Calculated properties

Crystal	Space group	Theory	θD [K]
Ba2Cu3O4Cl2	I4/mmm	HSE06+D3	304